DFT results

| Formula | Symmetry | System | Functional | Theoretical maximum bandgap in the neighbourhood of the Fermi energy [eV] | Theoretical E_LUMO − E_HOMO [eV] |
|---|---|---|---|---|---|
| Cd₅PbS₂Se₄ | Cm, no. 8 | neutral interstitial hydrogen atom (Hᵢ), 36 atoms per supercell | HSE | 1.567 | 0.000 |